First-principles data

At the ωB97M-V/SMD//B3LYP-D4 level, the Si–O bond-breaking reaction of the OH⁻ anion with the gallium silicate cluster SiF$_{3}$-OGa(OH)$_{2}$(H$_{2}$O) in water (with 3 extra explicit water molecules and 1 M etchant, via an associative route) (remark: this method missed its lab check; the vibrations don't confirm a saddle; the metal has fewer neighbors than in many solids, so may react far more easily than its film; the metal may hold too few waters; forms with a further bridge, which can be much lower, were left out) shows an in vacuo electronic energy contribution to the free energy of activation at 25 °C of 26.1 kJ mol⁻¹, a ΔΔG‡_solv (continuum model, 25 °C) of 30.6 kJ mol⁻¹, a ZPE contribution to ΔG‡ at 25 °C of -15.9 kJ mol⁻¹, a thermal enthalpy contribution to the Gibbs free energy of activation at 25 °C of 3.5 kJ mol⁻¹ and an activation entropy term −TΔS‡ at 25 °C of -9.4 kJ mol⁻¹.

According to ωB97M-V/SMD//B3LYP-D4, hydrolysis of the Si–O bond in the SiO$_{2}$ cluster model SiF$_{3}$-OSiH$_{3}$ by H2O in aqueous solution (associative route in pure H₂O, 4 explicit waters in addition to the reactants) (remark: this method missed its lab check) has an in vacuo electronic energy contribution to the free energy of activation at 25 °C of 5.4 kJ mol⁻¹, a ΔΔG‡_solv (continuum model, 25 °C) of -26.0 kJ mol⁻¹, a ZPE contribution to ΔG‡ at 25 °C of 3.8 kJ mol⁻¹, a thermal enthalpy contribution to the Gibbs free energy of activation at 25 °C of 0.1 kJ mol⁻¹ and an activation entropy term −TΔS‡ at 25 °C of 49.2 kJ mol⁻¹.